Computed values

ZnO, Zn vacancy next to S substituting for O (V_{Zn}–S_{O}), charge -1, spin 1/2, about Cs symmetry, nucleus: S with 3 Zn at 2.30 to 2.31 Å, part of the defect and with the most spin / r2SCAN on HSE06 geometries (remark: this charge is never the stable one; the isotropic part lacks core polarization) / isotropic component of the sulfur-33 hyperfine interaction 90.8 MHz / anisotropic ³³S hyperfine parameter b (A∥ = a + 2b) 41.9 MHz
cubic diamond (C), S substitutional next to a S substitutional (S_{C}–S_{C}), charge -1, spin 1/2, about Cs symmetry, nucleus: S with 6 C at 1.66 to 2.10 Å and 1 S at 2.35 Å, part of the defect and with the most spin / PBEsol on HSE06 geometries (remark: the isotropic part lacks core polarization) / isotropic component of the sulfur-33 hyperfine interaction 231 MHz / anisotropic ³³S hyperfine parameter b (A∥ = a + 2b) 22.0 MHz
AlN, S substituting for N next to Li substituting for Al (S_{N}–Li_{Al}), charge +2, spin 3/2, about C3v symmetry, nucleus: S with 3 Al at 2.27 Å and 1 Li at 2.30 Å, part of the defect, 2.98 Å from the atom with the most spin / HSE06 (remark: the ground state is unsure; the isotropic part lacks core polarization) / isotropic component of the sulfur-33 hyperfine interaction 25.4 MHz / anisotropic ³³S hyperfine parameter b (A∥ = a + 2b) 2.94 MHz
GaAs, S substituting for As next to a Ga-on-As antisite (S_{As}–Ga_{As}), charge +1, spin 1, about Cs symmetry, nucleus: S with 4 Ga at 2.44 to 2.50 Å, part of the defect, 4.03 Å from the atom with the most spin / HSE06 (remark: the ground state is unsure; the isotropic part lacks core polarization) / isotropic component of the sulfur-33 hyperfine interaction -0.85 MHz / anisotropic ³³S hyperfine parameter b (A∥ = a + 2b) 0.20 MHz